Calculated properties

r2SCAN predicts that a pair of O atoms occupying interstitial sites in Al2Cu [#140] (theta phase, supercell of 96 atoms when defect-free) has an O–O separation in the most stable configuration found of 2.59 Å. r2SCAN gives Ti dopant at the fcc-Cu Σ17[001](410) STGB (lowest-energy site, one solute atom per 0.79 nm²) a shortest Ti-Cu distance from the solute of 2.65 Å, a Ti solute charge from Bader analysis of 1.43 e, a Hirshfeld magnetic moment of the Ti solute of 0.66 Bohr magnetons and a site volume of the Ti solute from Voronoi tessellation of 15.0 Å³. PBEsol gives W adatom on bare TiN(111), Ti-terminated (not reacted with the substrate) (remark: the same calculation in r2SCAN+rVV10 missed its lab check; includes a change of the slab's own moment; the program warned about an electronic state; the slab's magnetism may be an artefact) an energy gain on adsorption of an isolated atom, E(slab) + E(free atom) − E(adatom/slab) of 6.28 eV. PBEsol + Boltzmann transport with a constant mean free path predicts that V3S [#121] (after r2SCAN structural relaxation) (remark: not checked against measurements) has a [ρ(B) − ρ(0)]/ρ(0) (orbital, B ⊥ J, mean of three axes, Bλ = 100 T nm) of 1.7 %, a [ρ(B) − ρ(0)]/ρ(0) (orbital, B ⊥ J, mean of three axes, Bλ = 1000 T nm) of 54 %, a longitudinal Lorentz-force magnetoresistance Δρ/ρ0 (three-axis mean, B × mean free path = 100 T nm) of 0.97 % and a longitudinal Lorentz-force magnetoresistance Δρ/ρ0 (three-axis mean, B × mean free path = 1000 T nm) of 25 %. LAK on r2SCAN geometries gives an O atom (bonded to 4 In; 3.36 Å from the defect) at an O vacancy holding one H (charge +1; as H on metal; the missing O was bonded to 3 In; nearest metals In at 2.0 Å, In at 2.2 Å, In at 2.5 Å, In at 3.2 Å and In at 3.7 Å) in In2O3 with an amorphous structure (remark: such values missed their lab check; a learned potential made the glass) a nuclear quadrupole coupling constant C_Q of ¹⁷O of -1.75 MHz. PBE0-D3(BJ)//ωB97X-D3(BJ) predicts that the gas-phase dissociative ionization e⁻ + Mo(PhEt)(CO)2 → Mo(PhEt)(CO)⁺ + CO + 2 e⁻ (PhEt: ethylbenzene) (remark: not checked against measurements) has a thermodynamic threshold energy at 0 K of 8.45 eV. rev-vdW-DF2 gives SiH3Br* → SiH2Br* + H* on the Si-terminated Mo3Si(110) surface (remark: this method missed its lab check; it probably has a faster way to split; the top lies below the separated reactants or products) a forward barrier Ea,fwd, referenced to the adsorbed reactant of 0.16 eV and a transition-state energy relative to the gas-phase reactant of -1.48 eV. rev-vdW-DF2 predicts that an ordered monolayer of the thiol C11H24OS (R-SH → RS* + ½ H2, R = 11-hydroxyundecyl) on bare (110)-oriented molybdenum surface (3.58 × 10¹⁴ molecules/cm², 1 per cell) (remark: this kind of calculation missed its lab check; such changes were mostly too negative) has a ΔWF upon coating of -1.37 eV. ωB97M-V/C-PCM//B3LYP-D4 predicts that OH⁻ attack in water that opens the SiF2O(SiH2O)2 ring (a cluster mimicking strained SiO2) at the Si–O bond of SiF2-O (associative attack at 1 molar etchant, with 3 more water molecules included explicitly) (remark: this method missed its lab check; the change with temperature is unreliable) has a log10 of the Eyring rate constant per bond (s⁻¹) at 80 °C and 1 M etchant of 7.0. TASK on r2SCAN+rVV10 geometries predicts that a wurtzite AlN(0001) film sandwiched between N-terminated NbN(111) electrodes under short-circuit conditions (MFM stack with abrupt interfaces, single-domain FE of 8 cation layers, rock-salt-phase NbN strained to the FE lattice) (remark: the same calculation in HSE06 missed its lab check; an electrode reconstructed) has a Φn (P pointing away from the interface) of 5.27 eV, an electron barrier height for polarization directed toward the interface of 4.13 eV, a hole Schottky barrier height with polarization pointing away from the interface of 0.71 eV and a hole barrier Φh at the interface with positive bound polarization charge of 1.85 eV. binary-encounter-Bethe (BEB) theory on Hartree-Fock orbitals with an ωB97M-V threshold predicts that gaseous HNEtMe (name: ethylmethylamine) (remark: not checked against measurements) has a total ionization cross section at an incident electron energy of 70 eV of 10.8 Å², a total ionization cross section at an incident electron energy of 100 eV of 10.6 Å², a total ionization cross section at an incident electron energy of 200 eV of 8.44 Å², a total ionization cross section at an incident electron energy of 500 eV of 4.96 Å² and a total ionization cross section at an incident electron energy of 1000 eV of 3.00 Å². PBEsol + Boltzmann transport with a constant mean free path predicts that 1T-CoTe2 (after r2SCAN structural relaxation) (remark: not checked against measurements; without dispersion, so weakly bound layers or chains may lie too far apart) has a [ρ(B) − ρ(0)]/ρ(0) (orbital, B ⊥ J, mean of three axes, Bλ = 100 T nm) of 0.40 %, a [ρ(B) − ρ(0)]/ρ(0) (orbital, B ⊥ J, mean of three axes, Bλ = 1000 T nm) of 16 %, a longitudinal Lorentz-force magnetoresistance Δρ/ρ0 (three-axis mean, B × mean free path = 100 T nm) of 0.30 % and a longitudinal Lorentz-force magnetoresistance Δρ/ρ0 (three-axis mean, B × mean free path = 1000 T nm) of 14 %. r2SCAN+rVV10 predicts that a single W adatom on Ta(110) with Sn in a quarter of its top layer (remark: this method missed its lab check on metal adatoms; the added element's arrangement is assumed) has an adsorption energy referenced to the isolated gas-phase atom (negative if bound) of -5.650 eV. r2SCAN with a full core hole predicts that an O atom (of a hydroxyl; neighbours In at 2.23 Å (which has 5 O), In at 2.26 Å (6 O), In at 2.31 Å (5 O); H at 0.995 Å; 1.0 Å from the defect) at interstitial H (charge +1; as a hydroxyl; nearest metals In at 2.6 Å, In at 2.6 Å, In at 2.7 Å, Ga at 2.8 Å and In at 3.0 Å) in amorphous In-Ga-Zn-O (In:Ga:Zn = 4:2:3) (broadened by 1 eV, energy scale aligned to the experimental peak of ZnO) (remark: not checked against measurements; a learned potential made the glass) has a peak absorption cross section at the oxygen K edge (1st peak out of 3) of 0.89 Mb, a σ_abs at O K-edge peak 2 of 3 of 1.25 Mb and a photoabsorption cross-section σ at the 3rd of 3 O K-edge peaks of 0.36 Mb. B3LYP-D4/C-PCM predicts that the second transition state in the aqueous cleavage of the Si-F bond of Si(OH)3-F by acid hydrolysis with H3O⁺ (3 further explicit waters, etchant at 1 mol/L, associative path; at this point: Si-F breaks and 2 H transfers) has a Si(central)–F(leaving) bond length of 2.275 Å and a magnitude of the imaginary frequency ν‡ of 246 cm⁻¹. LAK on r2SCAN geometries predicts that an O atom (bonded to 1 Ga and 3 Zn; to 1 Ga and 2 Zn without the defect; 3.06 Å from the defect) at interstitial H (charge -1; as a hydroxyl; nearest metals Zn at 2.5 Å, Zn at 2.6 Å, Zn at 2.7 Å, Zn at 3.0 Å and Zn at 3.0 Å) in amorphous oxide of Ga and Zn in the atomic ratio 1:5 (remark: such values missed their lab check; a learned potential made the glass; it may ionize in a larger cell; metals trap two of the electrons, and in HSE06 such forms are almost never as stable as charge +1) has a nuclear quadrupole coupling constant C_Q of ¹⁷O of -2.51 MHz. rev-vdW-DF2 gives CH2NH adsorbed on Ni/Si-terminated NiSi(111) (remark: this method missed its lab check on binding energies) an adsorption Gibbs free energy ΔG_ads(T, p) at T = 200 °C and p = 10 Pa, harmonic approximation of -1.05 eV, an adsorption Gibbs free energy ΔG_ads(T, p) at T = 300 °C and p = 10 Pa, harmonic approximation of -0.77 eV and an adsorption Gibbs free energy ΔG_ads(T, p) at T = 400 °C and p = 10 Pa, harmonic approximation of -0.49 eV. r2SCAN-D4//ωB97X-D3(BJ) predicts that gaseous TiCl3(NEtMe) (name: trichloro(ethylmethylamido)titanium) (remark: not checked against measurements) has a vertical ionization energy of 8.96 eV, an E(neutral) − E(anion) with both at the neutral equilibrium geometry of 1.18 eV, an electron affinity (adiabatic) of 1.75 eV and an anion VDE of 2.04 eV. transition-state theory on optB88-vdW//r2SCAN+rVV10 gives HfI4 adsorbed on a full inhibitor layer of butylphosphonic acid (bound by BuPO3H2 + OH* → PC4H10O3* + H2O; 3.3 per nm²), less one molecule per cell, on amorphous HfO2 with 6.7 OH per 100 Å² of surface (1.19 nm² supercell) (remark: not checked against measurements; one patch of a glass that a learned potential made; with estimated vibrations) an Arrhenius activation energy of molecular desorption at 250 °C of 1.53 eV, a decadic logarithm of the molecular desorption rate constant in s⁻¹ at 150 °C of -0.2, a decadic logarithm of the molecular desorption rate constant in s⁻¹ at 250 °C of 3.3 and a decadic logarithm of the molecular desorption rate constant in s⁻¹ at 350 °C of 5.7. PBEsol gives antipolar orthorhombic (Pbca) HfO2 with La on 6.25% of the cation sites, Sc on 6.25% of the cation sites and compensating vacancies on 3.12% of the O sites (stress-free, one quasi-random Hf28La2Sc2O62 cell) (remark: not checked against measurements) a minimum pseudocubic lattice parameter of 5.009 Å, a second-longest pseudocubic lattice parameter of 5.098 Å and a longest edge of the pseudocubic cell of 5.239 Å. r2SCAN gives monoclinic (P21/c) ZrO2 with Tm on 12.5% of the cation sites and compensating vacancies on 3.12% of the O sites (stress-free, one quasi-random Zr28Tm4O62 cell) (remark: not checked against measurements; 4f levels left out) a computed E_gap (counting any defect levels) of 4.15 eV. PBEsol on HSE06 geometries gives a substitutional osmium impurity at the gallium site (OsGa) in ZnGaInO4 [#10] (Ga and Zn ordered in rows, charge +3, spin 1, about Cs symmetry, nucleus: Zn with 4 O at 1.91 to 2.10 Å, 3.32 Å from the atom with the most spin, mean of 2 alike) a zinc-67 nuclear quadrupole coupling constant (NQCC) of 19.1 MHz and a N↑ − N↓ in the atom's Voronoi cell of 0.009 electrons. r2SCAN ΔSCF on r2SCAN+rVV10 geometries gives a C atom (bonded to H and 2 O) of intact adsorbed HCOOH on bare (0001)-oriented ruthenium surface (surface concentration Γ = 0.99 nm⁻²) (remark: not checked against measurements; at best metastable, as a reacted form is lower) a shift in carbon 1s binding energy, after addition of the substrate's work function before adsorption, from that of carbon bonded to H and 2 O in HCOOH vapour of -3.25 eV, an initial-state part of the C 1s shift (relative to C bonded to H and 2 O in gaseous HCOOH, after adding the adsorbate-free surface's work function) of 1.39 eV and a final-state (screening) part of the C 1s shift (relative to C bonded to H and 2 O in gaseous HCOOH, after adding the adsorbate-free surface's work function) of -4.64 eV. scalar-relativistic Hartree-Fock predicts that an isolated system of one neutral chlorine atom and one neutral lutetium atom (head-on approach along the lowest potential curve found, at the stated c.m. energy) (remark: not checked against measurements) has a minimum approach distance at an energy of 1000 eV of 0.581 Å and a minimum approach distance at an energy of 3000 eV of 0.4122 Å. r2SCAN predicts that Zn substituting for W at the unstable stacking fault for 1/2[11-1] slip on (112) in W [#229] (remark: not checked against measurements; the reference site may not be converged) has an E_seg at the site nearest the fault plane, negative for binding of -0.924 eV. LAK on r2SCAN geometries gives an O atom (bonded to 2 In and 1 Ga at 1.82 to 2.10 Å) in amorphous In-Ga-Zn-O (In:Ga:Zn = 10:1:1) (sample 2, generated by quenching, no defect introduced) (remark: such values missed their lab check; a learned potential made the glass) a nuclear quadrupole coupling constant C_Q of ¹⁷O of 4.66 MHz. HISS + transition-state theory with a kT/h prefactor predicts that near-interfacial V_O in an amorphous HfO2/SiO2 bilayer, both layers amorphous (5.5 Å into the amorphous HfO2 from interface 1, total charge +2, reaction: H in the O vacancy + H on a nearby anion → the vacancy + H2) (remark: one path at one site in one model; not checked against measurements) has a log10 of the zero-point-energy-corrected forward reaction frequency in Hz (s⁻¹) at 125 °C of -0.5 and a log10 of the zero-point-energy-corrected forward reaction frequency in Hz (s⁻¹) at 400 °C of 5.2. r2SCAN+rVV10 gives the reaction Si(nPr)(OMe)3 → Si(nPr)(OMe)2* + OMe* (Si(nPr)(OMe)3 = trimethoxy(propyl)silane) on amorphous Ta2O5 with 4.7 OH per 100 Å² of surface (1.27 nm² supercell) (remark: this method missed its lab check on barriers; one patch of a glass that a learned potential made; the slab has a lower form) an activation energy from the adsorbed state of 0.81 eV and a transition-state level, with the zero of energy at the separated reactants of -0.81 eV. scalar-relativistic MP2 gives an isolated system of one neutral carbon atom and one neutral cadmium atom (lowest-energy state found, classical scattering from the repulsive branch, as a function of c.m. collision energy) (remark: not checked against measurements) a momentum-transfer cross section at 100 eV of 2.59 Å², a momentum-transfer cross section at 300 eV of 1.50 Å², a momentum-transfer cross section at 1000 eV of 0.735 Å² and a momentum-transfer cross section at 3000 eV of 0.320 Å². PBE0-D3(BJ) predicts that gaseous Si(NEt2)(OMe)3 has a molecular dipole moment of 0.92 D, a HOMO level of -6.37 eV, a computed energy difference between the LUMO and the HOMO of 6.18 eV, a vibrational zero-point energy of 706.5 kJ/mol, a standard-state entropy at 298 K of 560 J/(mol K) and a harmonic vibrational frequency of the most intense IR band of 1148 cm⁻¹. scalar-relativistic PBE0 gives an isolated pair of neutral P and Kr atoms (lowest electronic state found, relative to the separate atoms) (remark: not checked against measurements) an interatomic potential at 1.1 Å of 76.86 eV, an interatomic potential at 1.2 Å of 51.72 eV, an interatomic potential at 1.3 Å of 34.63 eV, an interatomic potential at 1.4 Å of 23.19 eV, an interatomic potential at 1.5 Å of 15.61 eV and an interatomic potential at 1.6 Å of 10.61 eV. r2SCAN gives the 12 O atoms (those within 4 Å of the defect) at an O vacancy holding one H (charge +1; as H on metal; the missing O was bonded to 1 In, 1 Ga and 2 Zn; nearest metals Zn at 1.9 Å, Ga at 1.9 Å, In at 2.2 Å, Zn at 2.4 Å and In at 3.4 Å) in amorphous In-Ga-Zn-O (In:Ga:Zn = 1:1:2) (remark: not checked against measurements; a learned potential made the glass; without the cell's charged background, about 0.2 eV higher per unit of positive charge) an initial-state contribution to the mean oxygen 1s binding-energy shift from the same atoms in the absence of the defect of 0.16 eV.